First-principles data

When the Va_O–Nb_Hf complex in baddeleyite-type HfO2 (3-coordinate O site, mean O–Hf bond length 2.08 Å, spin-only moments 1 μB (charge -2) and 2 μB (charge -3), charge -2 in a higher-lying local minimum) is calculated with DFT-r2SCAN (remark: the spin is unsure; from an extrapolated curve; such barriers missed their lab check, and real ones can be far lower), the Marcus capture barrier (electron capture at charge -2) is 0.11 eV. When SiH(NMe2)3 adsorbed on amorphous SiO2 with 4.1 OH per nm² (molecular adsorbate, areal density 0.69 nm⁻²) is calculated with r²SCAN+rVV10 (remark: one small patch, and a learned potential made the glass; the surface is metastable, as it has a lower form), the deformation energy of the surface is 0.30 eV, the deformation energy of the adsorbate is 0.18 eV, the interaction energy of the deformed adsorbate and surface is -1.73 eV and the nonlocal dispersion term of the adsorption energy is -0.56 eV. When N_Se in monoclinic As2Se3 (4e Wyckoff site, 2 As neighbours, mean distance 2.41 Å) is calculated with r²SCAN+rVV10 with HSE06 band edges (remark: this method missed its lab check), the transition level above valence band (+1/-1) is 0.45 eV and the transition level below conduction band (+1/-1) is 1.55 eV. When the gas-phase reaction Ir(iPr-amd)(cod) → Ir(iPr-amd) + cod (cod: 1,5-cyclooctadiene, iPr-amd: N,N'-diisopropylacetamidinato) is calculated with a collision-limit estimate on PBE0-D3(BJ) (remark: not checked against measurements), the log10 of an upper bound on the high-pressure rate constant in s⁻¹ (200 °C) is -31.0, the log10 of an upper bound on the high-pressure rate constant in s⁻¹ (300 °C) is -21.9 and the log10 of an upper bound on the high-pressure rate constant in s⁻¹ (400 °C) is -15.5. When SiI2 on Cu(111) is calculated with optB88-vdW//rev-vdW-DF2 (remark: the same calculation in rev-vdW-DF2 missed its lab check on binding energies; some starts fell apart, so it may be short-lived), the harmonic free energy of adsorption at 10 Pa (200 °C) is -0.90 eV, the harmonic free energy of adsorption at 10 Pa (300 °C) is -0.64 eV and the harmonic free energy of adsorption at 10 Pa (400 °C) is -0.38 eV. We ran B2GP-PLYP-D3(BJ)//ωB97X-D3(BJ) on the gas-phase dissociative electron attachment e⁻ + TiCl3(NMe2) → TiCl2(NMe2)⁻ + Cl (remark: not checked against measurements) and found that its thermochemical threshold energy at 0 K is 3.26 eV. We ran DFT-PBEsol on the (41-51) twin boundary in WC-type TaN (remark: not checked against measurements; a lower structure may exist) and found that its work of separation is 3.35 J/m². We ran LAK on r²SCAN geometries on a Zn atom (neighbours O at 1.95, 1.97 and 1.98 Å; nearest metal Zn at 2.69 Å; 1.92 Å from the defect) at an O vacancy (charge +1; the missing O was bonded to 2 In and 2 Zn; nearest metals Zn at 1.9 Å, In at 2.2 Å, In at 2.3 Å, Zn at 2.5 Å and Zn at 3.2 Å) in amorphous InGaZnO4 cooled from the melt at 270 K/ps (remark: not checked against measurements; a learned potential made the glass; the isotropic part lacks core polarization; this form is never the stable one in HSE06) and found that its isotropic ⁶⁷Zn hyperfine coupling is 137 MHz, its principal ⁶⁷Zn hyperfine value (smallest in size) is 129 MHz, its principal ⁶⁷Zn hyperfine value (middle in size) is 131 MHz and its principal ⁶⁷Zn hyperfine value (largest in size) is 151 MHz. When an In atom (neighbours O at 2.05, 2.09, 2.12, 2.32, 2.38 and 2.48 Å; nearest metal Zn at 3.13 Å; 4.02 Å from the defect) at an O vacancy (charge +1; the missing O was bonded to 1 In, 1 Ga and 2 Zn; nearest metals Ga at 1.8 Å, In at 2.0 Å, Zn at 2.6 Å, Zn at 2.8 Å and Zn at 2.9 Å) in a-In–Ga–Zn–O with cation ratio In:Ga:Zn = 3:1:2 is calculated with DFT-r2SCAN (remark: a learned potential made the glass; the structure isn't a minimum in HSE06; this form is never the stable one in HSE06), the net s spin on the atom (in its PAW sphere) is 0.003 electrons, the net p spin on the atom (in its PAW sphere) is 0.003 electrons and the net d spin on the atom (in its PAW sphere) is 0.002 electrons. We ran r²SCAN+rVV10 on CH3 adsorbed on amorphous Al2O3 with 7.2 OH per nm² (coverage 0.90 per nm², intact) (remark: one small patch, and a learned potential made the glass; the surface is metastable, as it has a lower form) and found that its net Bader charge on the adsorbate is 0.01 e, its vacuum level shift on adsorption is -0.20 eV and its magnitude of the adsorbate's Hirshfeld spin moment is 0.84 μB. We ran RPBE ΔSCF on r²SCAN+rVV10 geometries on a surface W atom (bonded to 10 W, and to Cl of the adsorbate; level with the adsorbate-free surface's top heavy atom; one of 2 alike) beside reacted MoO2Cl2 (split into ClMoO2 (on W) and Cl (on W)) on clean W(110) (surface coverage 0.88 nm⁻²) (remark: its lab check passed, but had no case like this; other products may be lower) and found that its core-level W 4f7/2 binding energy (from the Fermi level, calibrated to one measured line) is 31.22 eV and its core-level W 4f7/2 binding-energy shift (relative to the substrate's own line) is -0.17 eV. When the aqueous cleavage of the Ge-Ge bond of GeH(GeH3)(SiH3)-GeH3 (a cluster model of SiGe) by HF2⁻ (3 further explicit waters, etchant at 1 mol/L, direct path with no adduct) is calculated with ωB97M-V/SMD//B3LYP-D4 (remark: this method missed its lab check; ωB97M-V's barriers for Ge and SiGe are far above those from measured etch rates), the gas-phase electronic part of the Gibbs energy barrier at 25 °C is 63.2 kJ/mol, the continuum solvation part of the Gibbs energy barrier at 25 °C is 43.6 kJ/mol, the zero-point part of the Gibbs energy barrier at 25 °C is -6.5 kJ/mol, the thermal enthalpy part of the Gibbs energy barrier at 25 °C is 5.8 kJ/mol and the entropic (-TΔS) part of the Gibbs energy barrier at 25 °C is 42.5 kJ/mol. We ran one-shot HSE06 on r²SCAN+rVV10 orbitals and geometries on a free-standing (101) slab of tetragonal (P42/nmc) Hf0.5Zr0.5O2 with 5 cation layers (orientation given in the axes of a 3.6 × 3.6 × 5.2 Å cell, Hf planes alternating with Zr planes, 1 H2O per surface, in-plane cell area 45 Å²) (remark: not checked against measurements) and found that its energy relative to the bulk monoclinic (P21/c) phase and free H2O at 0 K is 296.5 meV per cation and its energy of the crystal that it was cut from relative to the bulk monoclinic (P21/c) phase is 125.9 meV per cation. We ran PBE0-D3(BJ)/SMD//B3LYP-D4 on aqueous-phase Si–F bond scission in Si(OH)3-F by water (aided by H3PO4) (3 additional explicit H₂O, etchant at 1 mol L⁻¹, associative reaction path) (remark: this method missed its lab check) and found that its Gibbs energy barrier at 25 °C (largest rise from the reactants or any minimum reached first) is 71.9 kJ/mol and its log10 of the Eyring rate per bond in s⁻¹ (25 °C, 1 mol/L of etchant) is 0.2. When gaseous GeH2(NH3) (name: amminedihydridogermanium) is calculated with binary-encounter-Bethe (BEB) theory on Hartree-Fock orbitals with an ωB97M-V threshold (remark: not checked against measurements), the peak total electron-impact ionization cross section is 8.33 Å² and the electron energy at the peak of the ionization cross section is 56 eV. When Al(CH3)3Br(a) + MoO2Br(a) → Al(CH3)2Br(a) + MoO2(CH3)Br(a) on a Mo(110) surface is calculated with harmonic transition-state theory on r²SCAN+rVV10//rev-vdW-DF2 (remark: the same calculation in rev-vdW-DF2 missed its lab check on barriers; an adsorbate has partly split; a pose with a barely broken bond is lower; the path may rise further; only an estimate, as no saddle converged; a reactant or product has no intact minimum; further bonds break past the saddle), the log10 of the forward rate constant in s⁻¹ (200 °C, per site at unit coverages) is 0.1, the log10 of the forward rate constant in s⁻¹ (300 °C, per site at unit coverages) is 2.2 and the log10 of the forward rate constant in s⁻¹ (400 °C, per site at unit coverages) is 3.6.